Computed values

We ran rev-vdW-DF2 on AlCp adsorbed on Al-terminated θ-CuAl2(001) and found that its shortest bond from adsorbate Al to surface Al is 2.60 angstrom, its maximum Al–C bond distance in the adsorbate is 2.33 angstrom and its d_max(C-C) within the adsorbate is 1.43 angstrom.